DFT results

| crystal | symmetry | case | method | remark | result |
|---|---|---|---|---|---|
| Si(111) surface with each topmost Si atom bonded to one H atom | - | etch step (*Si)GeH(OH)2 → *Si(OH) + GeH(OH)(g) (GeH(OH) leaving), 1.15 nm² cell | transition-state theory on rev-vdW-DF2//r2SCAN+rVV10 | r2SCAN+rVV10 missed its lab check on barriers | log (base 10) of the elementary rate constant for barrier crossing, in 1/s, at a temperature of 25 °C -4.2; log (base 10) of the elementary rate constant for barrier crossing, in 1/s, at a temperature of 250 °C 3.0; log (base 10) of the elementary rate constant for barrier crossing, in 1/s, at a temperature of 600 °C 6.8 |
| a free-standing (001) film of 2 cation layers cut from monoclinic (P21/c) Hf0.5Zr0.5O2 | - | Hf and Zr in alternate planes, bare | r2SCAN+rVV10 | not checked against measurements; it may have no barrier to the lower form; only metastable; the k-mesh can miss a band edge | ionization energy of the surface with the higher vacuum level 7.22 eV; ionization potential (IP) at the face with the lower vacuum level 7.13 eV; E_vac − E_CBM at the surface with the higher vacuum level 3.39 eV; electron affinity (E_vac − E_C), lower-E_vac surface 3.30 eV; computed E_gap (counting any surface states) 3.83 eV |
| Pb3 Sr2 | P4/mbm, tetragonal | r2SCAN structure | PBEsol + Boltzmann transport with a constant relaxation time | the same calculation in r2SCAN missed its lab check on Hall coefficients for a constant mean free path | ordinary low-field Hall coefficient R_H for B ∥ a at 295 K (negative for electrons) 0.375 ×10⁻¹⁰ m³/C; initial slope dρ_H/dB of the ordinary Hall resistivity at 295 K for B ∥ c (negative if electron-like) 11.1 ×10⁻¹⁰ m³/C; ordinary Hall coefficient R_0 in the weak-field limit at 295 K, averaged over directions (negative for electron-like carriers) 3.93 ×10⁻¹⁰ m³/C |
| a-HfO2 (6.7 OH/nm²) | - | reaction O-[C4H12NSi]* + MoCl5 → O-MoCl4* + [C4H12NSi]Cl at a full inhibitor layer of bis(dimethylamino)dimethylsilane (bound by SiMe2(NMe2)2 + H* → SiC4H12N* + C2H7N; 1.7 per nm²), 1.19 nm² cell | optB88-vdW//r2SCAN+rVV10 | not checked against measurements; an unconfirmed saddle; one patch of a glass that a learned potential made; other bonds change too | ΔE_TS (vs. separated reactants) -0.26 eV; E_TS − E_IS, with the adsorbed state as initial state (IS) 0.65 eV |
| amorphous InGaZnO4 | - | O atom (bonded to 1 In and 2 Zn at 1.89 to 2.11 Å), defect-free, quenched sample 4 | r2SCAN with semicore states | such values missed their lab check; a learned potential made the glass | ¹⁷O quadrupole coupling C_Q (eQV_zz/h) 4.81 MHz |
| the gas-phase dissociative ionization e⁻ + GaMe(OMe) → GaMe + OCH3⁺ (rearranged) + 2 e⁻ | - | - | PBE0-D3(BJ)//ωB97X-D3(BJ) | not checked against measurements | thermochemical threshold E_th(0 K) 9.60 eV |
| shorted metal-ferroelectric-metal structure of Pca2_1 Hf0.5Zr0.5O2(111) with Ru(0001) as top and bottom electrodes | - | 6 cation planes thick, ordered alloy, hcp Ru strained to fit the film, abrupt single-domain model, polarization counted from cubic fluorite, with La in place of all the outermost cations and 1/2 O removed for each outermost cation at its top interface | LDA on r2SCAN+rVV10 geometries | not checked against measurements; such voltages were far off in lab checks, mostly with the wrong sign | built-in potential V_bi (n-type Schottky barrier at the top electrode minus that at the bottom, at D = 0) 0.45 V |
| Lu1 Pd2 Si2 | I4/mmm, tetragonal | - | TASK | not checked against measurements | Fermi surface area (both spin channels included) 27.6 Å⁻²; Fermi velocity averaged over the Fermi surface 7.77 ×10⁵ m/s; electronic density of states at the Fermi energy, N(E_F) 0.374 states/(eV atom) |
| Hf(NEtMe)4 adsorbed on bare W(110) | - | coverage 0.67 per nm², intact | r2SCAN+rVV10 | - | adsorbate net charge from Bader analysis -0.35 e; Δφ upon adsorption -1.72 eV |
| amorphous In-Ga-Zn-O (In:Ga:Zn = 1:2:1) | - | H atom (of a hydroxyl; nearest O at 1.008 and 1.52 Å; its O has Ga at 1.85 Å (which has 4 O), Zn at 1.95 Å (4 O)) at interstitial H (charge -1; as a hydroxyl; nearest metals Zn at 2.4 Å, Ga at 2.5 Å, Zn at 2.6 Å, Ga at 2.7 Å and Zn at 2.7 Å) | HSE06 on r2SCAN geometries | such values missed their lab check, which had only other elements; a learned potential made the glass; it may ionize in a larger cell; metals trap two of the electrons, and in HSE06 such forms are almost never as stable as charge +1 | ²H QCC (C_Q) 0.173 MHz; asymmetry η_Q of the quadrupole coupling tensor 0.10 |
| tetragonal P42/nmc HfO2 with Y substituting 6.25% of the cation sites and charge-compensating vacancies on 1.56% of the O sites | - | clamped to the polar phase's (111) plane at +1% biaxial strain, in its own lowest orientation, one quasi-random Hf30Y2O63 cell | r2SCAN+rVV10 | the tetragonal cell is distorted, and is tetragonal only on average | unit-cell volume per cation site 33.46 Å³; average biaxial film stress σ_f (compressive negative) 1.1 GPa |
| the gas-phase reaction Si(CH3)2(N(CH3)2)2 + HOSiH2OSiH2OH → Si(CH3)2(N(CH3)2)(OSiH2OSiH2OH) + HN(CH3)2 | - | path: proton relay through the neighboring OH; second reactant: a molecular model of a pair of neighbouring silanols; surface modeled: silica | ωB97X-D3(BJ) | - | entropy of activation at 298 K with respect to the free reactants (singlet channel, 1 bar standard state) -273.7 J/(mol K); ZPVE term in the enthalpy barrier for the singlet channel with respect to infinitely separated reactants 14.6 kJ mol⁻¹ |
| MoO2(NH2)Br2* decomposition to MoO2(NH)Br2* + H* over Mo/N-terminated β-Mo2N(001) | - | - | harmonic transition-state theory on optB88-vdW//rev-vdW-DF2 | the same calculation in rev-vdW-DF2 missed its lab check on barriers | log10 of the rate constant of the forward reaction in s⁻¹ at 200 °C -2.2; log10 of the rate constant of the forward reaction in s⁻¹ at 300 °C 0.6; log10 of the rate constant of the forward reaction in s⁻¹ at 400 °C 2.5; log10 k_b (s⁻¹ per site, unit coverages) at 300 °C 2.6 |
| Ruddlesden-Popper phase Ca3Zr2O7 | - | stress-free, space group Cmc21 | r2SCAN+rVV10 | not checked against measurements | O contribution to the valence band maximum 0.95; Zr character of the CBM 0.83; Ca character of the CBM 0.10; O character of the CBM 0.07 |
| amorphous ternary oxide containing indium and zinc in a mole ratio of 5 to 1 | - | O atom (bonded to 4 In at 2.08 to 2.50 Å), defect-free, quenched sample 1 | HSE06 on r2SCAN geometries | such values missed their lab check; a learned potential made the glass | ¹⁷O quadrupole coupling C_Q (eQV_zz/h) 3.01 MHz |
| dipolar dissociation (DD) channel e⁻ + PH2(OH) → [OH]⁻ + [PH2]⁺ + e⁻ (gas phase) | - | - | PBE0-D3(BJ)//ωB97X-D3(BJ) | not checked against measurements | thermochemical threshold E_th(0 K) 12.06 eV |